Calculated properties

Y5Co2Ag (I4/mcm)
functional: r²SCAN
orbital-resolved DOS at E_F for Y 4d (eV⁻¹ per Y atom): 0.79
orbital-resolved DOS at E_F for Co 3d (eV⁻¹ per Co atom): 0.44
orbital-resolved DOS at E_F for Ag 4d (eV⁻¹ per Ag atom): 0.038

CuAlGeS4 (I-4)
functional: HSE
computed minimum direct band gap: 3.03 eV
computed energy gap including spin-orbit interaction: 2.92 eV

Ti6PdPt (Pm-3)
functional: r²SCAN
Ti 3d PDOS per atom integrated over occupied states: 2.9
occupied Ti 3d band centre relative to E_F: -1.38 eV
Pd 4d PDOS per atom integrated over occupied states: 9.1
occupied Pd 4d band centre relative to E_F: -3.94 eV
Pt 5d PDOS per atom integrated over occupied states: 8.8
occupied Pt 5d band centre relative to E_F: -4.16 eV

BaLaAu (I4mm)
functional: r²SCAN
mean Bader charge on barium atoms: 0.93 e
mean Bader charge on lanthanum atoms: 0.84 e
mean Bader charge on gold atoms: -1.77 e